Calculated properties

Crystal, Space group, Theory, Remark, Result
Bi₂BrHoO₄, "P4/mmm, tetragonal", HSE06, 4f levels left out, theoretical band gap Eg 2.32 eV
LaRhIrSi2, I-4m2, r2SCAN, -, 400–700 nm absorption cross section per volume of a sphere in water in the small-particle limit 16 μm²/μm³; 700–1350 nm absorption cross section per volume of a sphere in water in the small-particle limit 6.9 μm²/μm³